Simulation summary

According to GLLB-SC, ScTaCl8 (space group No. 3) (under +4.5% shear between [010] and [100]) (remark: doubtful) has a directionally averaged hole effective mass (harmonic mean) of 2.289 m₀. According to vdW-DF2, InGa2B3N6 (space group No. 156) has a directionally averaged hole effective mass (harmonic mean) of 1.021 m₀. According to DFT (PBEsol), ordered Ga0.25Al0.75N (space group No. 8) (biaxially strained by -2.25% in the (001) plane) has a directionally averaged hole effective mass (harmonic mean) of 0.669 m₀ and a mean in-plane normal stress in the tension-positive convention of -9.261 GPa. According to DFT-LDA, CdZn3S2Se2 (space group No. 156) (biaxially strained by -1.2% in the (0001) plane) has a directionally averaged hole effective mass (harmonic mean) of 0.256 m₀. At the DFT (PBEsol) level, NaTa3O8 (space group Pmmn) (+2.4% uniaxial strain along [010], other dimensions held) (remark: doubtful) shows a directionally averaged hole effective mass (harmonic mean) of 2.598 m₀. According to GFN1-xTB (tight binding), Mo2S3Se (space group P-3m1) (+3% shear strain between [1-100] and [11-20]) has a directionally averaged hole effective mass (harmonic mean) of 1.088 m₀, a ΔE vs. the undeformed cell of 2.678 meV atom⁻¹ and a shear stress component of 1.543 GPa. At the DFT (PBE) level, cadmium(II) telluride shows a directionally averaged hole effective mass (harmonic mean) of 0.137 m₀. Measurements on it find a hole mass of 0.63 m_e (zincblende, 300 K). At the r2SCAN meta-GGA level, Mg3Hf2O7 (space group No. 36) (biaxially strained by +3% in the (001) plane) shows a directionally averaged hole effective mass (harmonic mean) of 0.930 m₀, a ΔE vs. the undeformed cell of 17.36 meV atom⁻¹ and a mean in-plane normal stress in the tension-positive convention of 8.101 GPa. According to DFT (PBEsol), silicon(IV) oxide (space group No. 180) (uniaxial [1-100] strain of -2.4%) (remark: doubtful) has a directionally averaged hole effective mass (harmonic mean) of 2.598 m₀. According to DFT (PBEsol), InBAl4N6 (space group No. 8) (remark: doubtful) has a directionally averaged hole effective mass (harmonic mean) of 0.870 m₀. At the DFT (PBE) level, Na2TaNbO6 (space group No. 146) (remark: doubtful) shows a directionally averaged hole effective mass (harmonic mean) of 3.382 m₀. According to r2SCAN meta-GGA, spinel Y2CdS4 (space group No. 227) ((001) plane strained biaxially by +1%, remaining dimensions unchanged) has a directionally averaged hole effective mass (harmonic mean) of 0.680 m₀, a ΔE vs. the undeformed cell of 2.309 meV atom⁻¹ and a mean in-plane normal stress in the tension-positive convention of 1.421 GPa.